Simulation summary

Calculations on the (11-20) face of MoCr<sub>7</sub> (space group R-3m, rhombohedral) with DFT (r2SCAN) yield a surface energy of 2.71 J m⁻². With DFT (r2SCAN), we obtain for the (201) face of YNi<sub>3</sub>Si<sub>2</sub> (space group C2/m, monoclinic) a surface energy of 2.00 J m⁻². With r²SCAN+rVV10, we obtain for the (201) face of Ag<sub>2</sub>CdSiTe<sub>2</sub>S<sub>2</sub> (space group C2, monoclinic) a surface energy of 0.45 J m⁻². With r²SCAN+U+rVV10, we obtain for the (-111) face of copper germanate (space group P-1, triclinic) a surface energy of 1.32 J m⁻². Calculations on the (10-1) face of TlBiF<sub>4</sub> (space group P2<sub>1</sub>/m, monoclinic) with r²SCAN+rVV10 yield a surface energy of 0.36 J m⁻². With DFT (r2SCAN), we obtain for the (001) face of Ca<sub>2</sub>MnPd<sub>7</sub>P<sub>3</sub> (space group I-4m2, tetragonal) a surface energy of 1.15 J m⁻². Calculations on the (021) face of HfTa<sub>11</sub>Si<sub>24</sub> (space group C2, monoclinic) with DFT (r2SCAN) yield a surface energy of 2.27 J m⁻². Calculations on the (110) face of skutterudite rhodium triarsenide with r²SCAN+rVV10 yield a surface energy of 1.48 J m⁻².